Calculated properties

At the r2SCAN meta-GGA level, nitrogen incorporated in place of oxygen in an amorphous InGaZnO4 network quenched at 3 kelvin per picosecond (on the oxygen site formerly bound to gallium at 1.85 Å, zinc at 1.96 Å and indium at 2.16 and 2.38 Å) (remark: a learned potential made the glass; not checked against measurements, and a related check on crystals missed; a single hole may be bound too weakly; one site in one model) shows a (+/0) defect level below the bottom of the conduction band of 1.06 eV, a (0/-) defect level below the bottom of the conduction band of 1.21 eV, a (+/0) defect level above the top of the valence band of 0.37 eV and a (0/-) defect level above the top of the valence band of 0.22 eV.